## melt-quenched amorphous InGaZnO<sub>4</sub> (quench rate 270 K/ps), O atom (neighbours Ga at 1.80 Å (which has 4 O), Zn at 2.00 Å (5 O), In at 2.11 Å (6 O)), quenched, defect-free, sample ID 7, 1 eV broadening applied, energy calibrant: measured ZnO peak
r2SCAN with half a core hole results
remark: not checked against measurements; a learned potential made the glass
O K-edge absorption intensity at the top of peak 1 of 3 (as a cross section): 1.03 Mb
absolute height of the 2nd of 3 peaks in the oxygen K-edge absorption spectrum: 0.84 Mb
σ<sub>peak</sub> (O K-edge XAS, peak 3 of 3): 0.78 Mb

## AlN, Be<sub>Al</sub>-B<sub>Al</sub> pair, charge 0, spin 1/2, about C1 symmetry, nucleus: Al with 4 N at 1.88 to 1.93 Å, 4.3 Å from the atom with the most spin
PBEsol on HSE06 geometries results
remark: the isotropic part lacks core polarization
isotropic component of the aluminum-27 hyperfine interaction: 12.3 MHz
²⁷Al dipolar hyperfine coupling b (A<sub>∥</sub> = a<sub>iso</sub> + 2b): 3.42 MHz

## Si vacancy near the SiO<sub>2</sub>/4H-SiC interface on the polar faces (model 4), 4H-SiC(000-1)/SiO<sub>2</sub>, C face, interface 2, 6.4 Å inside the SiC, site coordination 4 C
hybrid DFT (HSE06) results
remark: one site in one model
total spin magnetic moment (q = -1): 3 μ_B
d(C–C), shortest across the vacancy in the -1 charge state: 3.31 angstrom
Hirshfeld spin on the main spin-bearing atom, C, q = -1: 0.49 μ_B

## RuCl₂(CO)₃* → RuCl(CO)₃* + Cl* on Ru(0001) precovered with 3.9 C₂H₅/nm², simulation cell of 1.02 nm² in the surface plane
rev-vdW-DF2 results
remark: this method missed its lab check on clean surfaces' barriers; the saddle has no imaginary mode on a rigid slab; the layer rearranges into a higher form than its reference, and a lower one may exist
activation barrier relative to the adsorbed reactant: 0.33 eV
E<sub>TS</sub> − E(gas-phase reactant): -3.94 eV
transition-state energy relative to that on the clean surface, both referenced to the gas phase: 0.86 eV